Computed values

LDA+SOC predicts that BaCuZn3 (Pm-3m) has a formation energy of -0.06 eV per atom. r2SCAN meta-GGA predicts that Pd8Ge (I4/mmm, #139) has a formation energy of -0.17 eV per atom. GGA-PBEsol predicts that CuPt (Pmma, #51) has a formation energy of -0.09 eV per atom. GGA-PBEsol gives CrRuFeGa (F-43m) a formation energy of -0.10 eV per atom. r2SCAN meta-GGA gives TaNbW6 (Cmmm) a formation energy of -0.08 eV per atom. HSE06 hybrid DFT predicts that A15 Nb3Pt has a formation energy of -0.50 eV per atom. TM predicts that Fe3PtNi2 (Pmma) (remark: doubtful: it includes the strain energy of another functional's geometry) has a formation energy of -0.11 eV per atom. r2SCAN meta-GGA gives Al7As3Bi4 (R3m, #160) a formation energy of -0.20 eV per atom. HSE06 hybrid DFT gives Al5GaSb5As (P1, #1) a formation energy of -0.33 eV per atom. GGA-PBEsol predicts that Sc6Bi2SbS3 (C2/m, #12) has a formation energy of -1.37 eV per atom. DFT-LDA gives ScB4N5 (Imm2, #44) a formation energy of -1.32 eV per atom. GGA-PBEsol gives CrMnSe4 (C2/m) (remark: doubtful: it includes the strain energy of another functional's geometry) a formation energy of -0.50 eV per atom. r2SCAN meta-GGA gives Cu8Sn (I4/mmm, #139) a formation energy of 0.04 eV per atom. GGA-PBEsol gives Ti3Al2Cu (P-3m1) a formation energy of -0.23 eV per atom. GGA-PBEsol gives dry ice (CO2) (remark: doubtful: it includes the strain energy of another functional's geometry) a formation energy of -1.32 eV per atom. GGA-PBEsol gives Cu5AgSe (P4/mmm, #123) a formation energy of 0.09 eV per atom.